tetragonal Ca4PBiO (space group #107), +1% biaxial strain in the (100) plane, other dimensions held; PBE; average nearest-neighbour interatomic distance 2.613 angstrom; shortest P–neighbor distance in the first coordination shell 2.906 angstrom; longest P–neighbour distance in the first coordination sphere 3.722 angstrom
tetragonal Pb2SnTiO6 (space group #87), +2% biaxial strain in the (100) plane, other dimensions held; PBE; average nearest-neighbour interatomic distance 2.150 angstrom; shortest Sn–neighbor distance in the first coordination shell 2.107 angstrom; longest Sn–neighbour distance in the first coordination sphere 2.132 angstrom
Fe3SSe2 (space group Cmcm), on the lattice of Cu3SSe2; PBE; average nearest-neighbour interatomic distance 2.310 angstrom; mean first-shell distance at the Fe site 2.349 angstrom
LiCaGaAs2 (space group P3m1), -3.6% biaxial strain in the (0001) plane, other dimensions held; PBEsol; average nearest-neighbour interatomic distance 2.515 angstrom; shortest Ca–neighbor distance in the first coordination shell 2.814 angstrom; longest Ca–neighbour distance in the first coordination sphere 3.310 angstrom
orthorhombic Ta2O5 (space group #59), -2.25% uniaxial strain along [010], other dimensions held; PBE; average nearest-neighbour interatomic distance 1.895 angstrom; shortest O–neighbor distance in the first coordination shell 1.848 angstrom; longest O–neighbour distance in the first coordination sphere 2.177 angstrom
In2Te3, 2D form, on the lattice of Sb2Te3; PBEsol; average nearest-neighbour interatomic distance 2.792 angstrom; z_max − z_min of the atomic positions 5.646 angstrom; mean first-shell distance at the In site 3.024 angstrom
BaSrZrSnO6 (space group F-43m), +2.4% biaxial strain in the (001) plane, other dimensions held; PBEsol; average nearest-neighbour interatomic distance 2.257 angstrom; shortest O–neighbor distance in the first coordination shell 2.054 angstrom; longest O–neighbour distance in the first coordination sphere 2.115 angstrom
monoclinic Si3GeO8 (space group #5), +1.12% shear strain between [010] and [001]; PBEsol; average nearest-neighbour interatomic distance 1.633 angstrom; shortest Si–neighbor distance in the first coordination shell 1.618 angstrom; longest Si–neighbour distance in the first coordination sphere 1.632 angstrom
monoclinic GaB3N2P2 (space group #8), +2% biaxial strain in the (001) plane, other dimensions held; PBE+D3(BJ); average nearest-neighbour interatomic distance 1.689 angstrom; shortest B–neighbor distance in the first coordination shell 1.411 angstrom; longest B–neighbour distance in the first coordination sphere 1.692 angstrom
gray selenium (Se), +0.8% biaxial strain in the (10-10) plane; PBE+D3(BJ) (remark: doubtful: the result may have an error that comes from the set-up or the analysis); average nearest-neighbour interatomic distance 2.446 angstrom
Ge2MnSe4, 2D form; rev-vdW-DF2; average nearest-neighbour interatomic distance 2.532 angstrom; z_max − z_min of the atomic positions 10.63 angstrom; unit cell dimension a 3.658 angstrom; average nearest-neighbor distance at the 3-coordinate Se site 2.530 angstrom
tetragonal Ni4MnCu3 (space group #139), +1.5% biaxial strain in the (001) plane, other dimensions held; PBE; average nearest-neighbour interatomic distance 2.542 angstrom; shortest Mn–neighbor distance in the first coordination shell 2.542 angstrom; longest Mn–neighbour distance in the first coordination sphere 2.602 angstrom
beta-Y2Si2O7, +3% biaxial strain in the (001) plane, other dimensions held; PBEsol; average nearest-neighbour interatomic distance 1.768 angstrom; shortest Si–neighbor distance in the first coordination shell 1.651 angstrom; longest Si–neighbour distance in the first coordination sphere 1.659 angstrom
monoclinic WMo2N3 (space group #12), +5.4% shear strain between [100] and [010]; r2SCAN; average nearest-neighbour interatomic distance 2.130 angstrom; shortest W–neighbor distance in the first coordination shell 2.117 angstrom; longest W–neighbour distance in the first coordination sphere 2.219 angstrom
Y2CNIBr, sheet, on the lattice of La2CNIBr; PBEsol; average nearest-neighbour interatomic distance 2.193 angstrom; z_max − z_min of the atomic positions 6.314 angstrom; mean first-shell distance at the Y site 2.548 angstrom
trigonal GaAlN2 (space group #156), +2% biaxial strain in the (0001) plane, other dimensions held; PBEsol; average nearest-neighbour interatomic distance 1.932 angstrom; shortest N–neighbor distance in the first coordination shell 1.912 angstrom; longest N–neighbour distance in the first coordination sphere 1.979 angstrom